Computed values

| Crystal | Symmetry | System | Theory | Remark | Result |
|---|---|---|---|---|---|
| MoGe2 | Pnma | - | optB86b-vdW | doubtful: it includes the strain energy of another functional's geometry | formation enthalpy -0.2 eV per atom |
| BaCdPF | #129 | (100) face, slab thickness = 6.4 Å | BLYP | - | conduction band minimum below the vacuum level 2.3 eV |
| Al4P3Sb | #25 | - | DFT-PBE | - | crystallographic density Dx 2.926 g cm⁻³; average nearest-neighbor distance 2.424 angstrom; lattice constant a 4.015 angstrom; lattice constant b 8.050 angstrom; c 5.664 angstrom; mean separation ⟨d⟩ between phosphorus and its 4 closest neighbors 2.409 angstrom |
| GeSiO4 | #4 | (001) face, slab thickness = 21.4 Å | HSE06@PBE | - | conduction band minimum below the vacuum level 5.0 eV |
| Cu2Al3 | #164 | (0001) face, slab thickness = 5.0 Å | DFT-PBEsol | - | D(E) averaged from about 0.2 eV below to about 0.2 eV above EF 0.351 states/eV per atom |
| HfWO4 | #31 | (100) face, slab thickness = 4.5 Å | PET-MAD-S 1.6 (machine-learned potential) | - | E_surf 1.9 J m-2 |
| monoclinic aluminium niobate | #12 | (100) face, slab thickness = 17.5 Å | DFT-PBE | - | average nearest-neighbor distance 1.871 angstrom; slab thickness between the outermost nuclei 16.09 angstrom; smallest interatomic separation 1.784 angstrom |
| ScMn2 Laves phase | - | (10-10) face, slab thickness = 8.4 Å | DFT-PBEsol | doubtful | D(E) averaged from about 0.2 eV below to about 0.2 eV above EF 0.947 states/eV per atom |